HSE06 run on LiEuH3 in Pm-3m finished: net magnetization = 1.40 μ_B/atom
r²SCAN+U run on BaCoTeO6 in C2/c finished: net magnetization = 0.00 μ_B/atom
r2SCAN run on Pd3S in Cmcm finished: net magnetization = 0.00 μ_B/atom
HSE06 run on LiCuS in P1 finished: net magnetization = 0.00 μ_B/atom
r²SCANh run on Y2HfWO8 in C2 finished: net magnetization = 0.00 μ_B/atom
rev-vdW-DF2 run on ThOS in P4/nmm finished: net magnetization = 0.00 μ_B/atom
r²SCAN+rVV10 run on LaAuO2(SeO3) in P-1 finished: net magnetization = 0.00 μ_B/atom
LDA run on LaPt2Al3 in P6/mmm finished: net magnetization = 0.00 μ_B/atom